Calculations on the (1 1 0) surface plane of MnCu2Ga in Fm-3m (thickness t = 6.2 Å) with BEEF-vdW (remark: doubtful) yield a spin polarisation near the Fermi level of -27.57 %.
Calculations on the (1 0 1) surface plane of Co2CuAl3 in P4/mmm (thickness t = 5.4 Å) with HSE06 yield a spin polarisation near the Fermi level of 42.59 % and a largest spin moment on one atom of 1.690 μB.
Calculations on the (10-11) surface plane of Co2Cu2Al in R-3m (thickness t = 8.8 Å) with PBEsol (remark: doubtful) yield a spin polarisation near the Fermi level of -23.85 %.
Calculations on the (1 0 1) surface plane of Ti5RhCo4 in P4/mmm (thickness t = 11.5 Å) with PBEsol yield a spin polarisation near the Fermi level of -1.87 %.
Calculations on Gd substituting for La (GdLa) in LaCoC in P42/mmc (substituted fraction x = 1/8) with HSE06 yield a spin polarisation near the Fermi level of -1.54 % and a largest spin moment on one atom of 6.971 μB.
Calculations on the (11-20) surface of CoCu2 in P-6m2 (4.9 Å film) with r2SCAN (remark: doubtful) yield a spin polarisation near the Fermi level of -16.93 %.
Calculations on the (10-11) surface of FeRh4Si2 in R-3m (3.5 Å film) with PBEsol (remark: doubtful) yield a spin polarisation near the Fermi level of -29.34 %.
With OFR2, we obtain for Be substituting for Si (BeSi) in Co3Si in P63/mmc (substituted fraction x = 1/6) a spin polarisation near the Fermi level of -58.54 % and a largest spin moment on one atom of 1.379 μB.